{"compound": "CsScCl3", "space_group": "P63/mmc", "system": "(21-30) surface, ending in half a plane of Cl over Cl (out of CsCl), Cs (out of CsCl), half a plane of Cl and 2 Sc", "method": "r2SCAN+rVV10", "outer atoms move out from slab middle (Cl) [Å]": -0.04}
{"compound": "monoclinic PtAu(SO4)2", "space_group": "No. 12", "system": "(10-1) facet, top layer O, then 3 O", "method": "r2SCAN", "outer atoms move out from slab middle (O) [Å]": -0.04}
{"compound": "C15 LaRu2", "space_group": "No. 227", "system": "(111) facet, top layer a half-occupied layer of Ru, then La", "method": "r2SCAN", "outer atoms move out from slab middle (Ru) [Å]": -0.50}
{"compound": "rhombohedral Sc2CF2", "space_group": "No. 166", "system": "(0001) facet, top layer F, then Sc", "method": "r2SCAN+rVV10", "outer atoms move out from slab middle (F) [Å]": 0.00}
{"compound": "Mg4RhCu", "space_group": "I422", "system": "(100) surface, ending in half a plane of RhCu over 2 Mg", "method": "r2SCAN", "outer atoms move out from slab middle (Rh) [Å]": -0.21, "outer atoms move out from slab middle (Cu) [Å]": -0.08}
{"compound": "Hf2NbSi2", "space_group": "P4/mbm", "system": "(201) surface, ending in Si over Hf", "method": "r2SCAN", "outer atoms move out from slab middle (Si) [Å]": 0.04}
{"compound": "double perovskite Ca2CoWO6", "system": "(10-1) facet, top layer O, then O", "method": "r2SCAN+U", "outer atoms move out from slab middle (O) [Å]": -0.04}
{"compound": "TiO2-II", "space_group": "No. 60", "system": "(001) facet, top layer O, then Ti", "method": "r2SCAN", "outer atoms move out from slab middle (O) [Å]": -0.04}
{"compound": "tetragonal In3GaSb4", "space_group": "No. 121", "system": "(001) facet, top layer a half-occupied layer of In, then 2 Sb", "method": "r2SCAN+rVV10", "outer atoms move out from slab middle (In) [Å]": -1.37}
{"compound": "monoclinic Sc4Te5Se", "space_group": "No. 12", "system": "(20-1) facet, top layer a half-occupied layer of Te, then 2 Sc", "method": "r2SCAN+rVV10", "outer atoms move out from slab middle (Te) [Å]": 0.00}
{"compound": "Cu4Mo5O17", "space_group": "P-1", "system": "(001) surface, ending in Cu over O, half a plane of O and O", "method": "r2SCAN", "outer atoms move out from slab middle (Cu) [Å]": -0.51}
{"compound": "SrHf(BO3)2", "space_group": "R-3", "system": "(10-14) surface, ending in O over O and SrHfB2O2", "method": "r2SCAN", "outer atoms move out from slab middle (O) [Å]": -0.32}
{"compound": "tetragonal Ti3Si", "space_group": "No. 86", "system": "(100) facet, top layer Ti, then Si and Ti", "method": "r2SCAN", "outer atoms move out from slab middle (Ti) [Å]": -0.17}
{"compound": "monoclinic K3NdV2O8", "space_group": "No. 11", "system": "(10-1) facet, top layer KO3, then KV", "method": "r2SCAN", "outer atoms move out from slab middle (K) [Å]": 0.08, "outer atoms move out from slab middle (O) [Å]": -0.09}
{"compound": "triclinic AgP15", "space_group": "No. 2", "system": "(1-10) facet, top layer AgP3, then 2 P", "method": "r2SCAN+rVV10", "outer atoms move out from slab middle (P) [Å]": 0.08, "outer atoms move out from slab middle (Ag) [Å]": -0.59}
{"compound": "BaY4Si5O17", "space_group": "P21/m", "system": "(100) surface, ending in 2 O over Y2O7", "method": "r2SCAN", "outer atoms move out from slab middle (O) [Å]": -0.02}
{"compound": "orthorhombic ZnAlCrS4", "space_group": "No. 74", "system": "(101) facet, top layer a half-occupied layer of Al, then Zn", "method": "r2SCAN", "outer atoms move out from slab middle (Al) [Å]": -0.68}
{"compound": "Sc2MgZn3", "space_group": "P-3m1", "system": "(10-12) surface, ending in Sc2MgZn3 over Sc2MgZn3", "method": "r2SCAN", "outer atoms move out from slab middle (Sc) [Å]": 0.01, "outer atoms move out from slab middle (Zn) [Å]": -0.04, "outer atoms move out from slab middle (Mg) [Å]": 0.05}
{"compound": "orthorhombic Ta3N5", "system": "(001) facet, top layer a half-occupied layer of TaN, then N", "method": "r2SCAN", "outer atoms move out from slab middle (Ta) [Å]": -0.26, "outer atoms move out from slab middle (N) [Å]": 0.15}
{"compound": "tetragonal CaB2C2", "space_group": "No. 140", "system": "(101) facet, top layer B, then C", "method": "r2SCAN", "outer atoms move out from slab middle (B) [Å]": -0.25}
{"compound": "monoclinic Cs3(HSeO4)(SeO4)", "space_group": "No. 11", "system": "(101) facet, top layer 2 O (out of SeO2), then Cs, Se (out of SeO2) and O", "method": "r2SCAN", "outer atoms move out from slab middle (O) [Å]": -0.06}
{"compound": "triclinic K6Pb2O5", "space_group": "No. 2", "system": "(101) facet, top layer O, then 2 K", "method": "r2SCAN", "outer atoms move out from slab middle (O) [Å]": -1.23}
{"compound": "tetragonal ScCu2Si2", "space_group": "No. 139", "system": "(101) facet, top layer a half-occupied layer of Sc, then Cu", "method": "r2SCAN", "outer atoms move out from slab middle (Sc) [Å]": -0.41}
{"compound": "monoclinic Mg2V3O8", "space_group": "No. 12", "system": "(110) facet, top layer O, then O and MgV", "method": "r2SCAN+U", "outer atoms move out from slab middle (O) [Å]": 0.17}
{"compound": "Ta2V2C3", "space_group": "C2/m", "system": "(100) surface, ending in half a plane of C over Ta", "method": "r2SCAN", "outer atoms move out from slab middle (C) [Å]": -0.14}
{"compound": "Sr4RhO6", "space_group": "R-3c", "system": "(11-20) surface, ending in 2 Sr over 2 O", "method": "r2SCAN", "outer atoms move out from slab middle (Sr) [Å]": -0.26}
{"compound": "monoclinic YbCuW2O8", "space_group": "No. 13", "system": "(001) facet, top layer a half-occupied layer of YbCu, then O", "method": "r2SCAN", "outer atoms move out from slab middle (Cu) [Å]": -1.03, "outer atoms move out from slab middle (Yb) [Å]": -0.36}
{"compound": "cubic TiCoPtZn", "space_group": "No. 216", "system": "(100) facet, top layer a half-occupied layer of TiZn, then CoPt", "method": "r2SCAN", "outer atoms move out from slab middle (Ti) [Å]": -0.23, "outer atoms move out from slab middle (Zn) [Å]": -0.15}
{"compound": "SrNi2F6", "space_group": "P-31m", "system": "(10-10) surface, ending in half a plane of SrF2 over Ni", "method": "r2SCAN+U", "outer atoms move out from slab middle (F) [Å]": -0.03, "outer atoms move out from slab middle (Sr) [Å]": -0.40}
{"compound": "cubic MgWRu2", "space_group": "No. 225", "system": "(100) facet, top layer a half-occupied layer of Ru, then MgW", "method": "r2SCAN", "outer atoms move out from slab middle (Ru) [Å]": -0.23}
{"compound": "CaCrOTe2", "space_group": "C2/m", "system": "(20-1) surface, ending in half a plane of Cr over Te", "method": "r2SCAN", "outer atoms move out from slab middle (Cr) [Å]": -1.50}
{"compound": "monoclinic LiGaBr4", "space_group": "No. 14", "system": "(010) facet, top layer 2 Br (out of GaBr3), then GaBr (out of GaBr3), Br, Li, Li, Br and GaBr3", "method": "r2SCAN+rVV10", "outer atoms move out from slab middle (Br) [Å]": -0.05}